compound  system  functional  remark  mean tilt of the tails from the surface normal [degrees]
pristine (110) surface of rutile TiO₂  ordered monolayer of the carboxylic acid C12H25NO2 (R-COOH → RCOO* + H*, R = 11-aminoundecyl, H* on a surface anion), Γ = 5.23 molecules nm⁻², 2/cell  rev-vdW-DF2  this kind of calculation missed its lab check; sensitive to the slab's thickness; such tilts were far too large; not every molecule is bonded to the surface; protons moved, so the layer isn't quite the equation's product  28